Simulation summary

Q: What does PBEsol ΔSCF on r²SCAN+rVV10 geometries give for a W atom (in F5W; bonded to 5 F, and to Rh of the surface) of the adsorbed product of the step WF6 → WF5* + F* on bare Rh(111) (coverage 1.01 per nm²) (remark: its lab check passed, but had no case like this; its calibration, in a metal, may not carry over; the product may have lower forms; less sure for a transition metal in a compound)?
A: The binding energy of the W 4f7/2 photoemission line (zero at the Fermi level, calibrated using one measured line) is 33.98 eV.